Computed values

Calculations on rhombohedral PtRuF6 [#148] with r2SCAN+rVV10 yield a calculated density of 6.71 g cm⁻³, a decomposition energy (negative if stable) of 91 meV per atom and an E_coh of 3.86 eV atom⁻¹.